TaTiSi3C5 (#8), uniaxially strained by +2% along [001], zero transverse strain
functional: r2SCAN
average nearest-neighbour interatomic distance: 1.931 Å
shortest Ta nearest-neighbour distance: 2.071 Å
longest Ta–neighbour distance in the first coordination sphere: 2.094 Å

CrCdO6I (P-31c), no spin
functional: r2SCAN
lattice constant a: 5.143 Å
lattice constant c: 9.573 Å
volumetric mass density: 5.866 g/cc
average nearest-neighbour interatomic distance: 1.955 Å

Ta4IrCd3 (#47)
functional: SevenNet-0 (machine-learned potential)
remark: doubtful: it relaxed to a cell whose proportions differ from the given one's by over 8%
volume: 18.2 Å³ per atom

Ca2SnO4 (Pbam)
functional: PBEsol+D3(BJ)
remark: doubtful
hole effective mass (harmonic mean over directions): 1.584 m_0

HgMgSe2 (#160), with the lattice vectors of HgMgS2
functional: r2SCAN
remark: without LO-TO splitting
top zone-centre optical mode: 347 cm-1

RbYCl2Br2 (#160)
functional: PET-OMat-S (machine-learned potential)
volume: 33.1 Å³ per atom

Ru7Al3 (C2/m)
functional: HSE06
volume: 13.4 Å³ per atom

chromium diphosphide (CrP2) (#187)
functional: vdW-DF3-opt1
single-crystal elastic constant C44: 95.14 GPa
Poisson's ratio from the Hill-averaged bulk and shear moduli: 0.269
polycrystalline longitudinal sound velocity: 7.470 km/s
transverse acoustic velocity vT in polycrystalline form: 4.199 km/s
Debye temperature from elastic constants: 574.1 K

SnPbMg2Se2Te2 (#156), -1% isotropic strain within the (0001) plane
functional: PBEsol
remark: doubtful
me*: 0.40 m_0

Rh3PtCu4 (P2/m), on the lattice of Co3PtCu4
functional: r2SCAN
average nearest-neighbour interatomic distance: 2.495 Å
average Rh-site bond length (12 nearest neighbors): 2.586 Å

SmYCo (Immm), +0.5% biaxial strain in the (100) plane
functional: PBEsol+DMFT
largest long-lived d-shell local moment in the paramagnetic state: 0.165 μB
largest instantaneous d-electron local moment: 1.424 μB
m*/m_band: 1.152

ZrMo2SiC4 (#156)
functional: MS-PBEl
formation energy: 0.15 eV atom⁻¹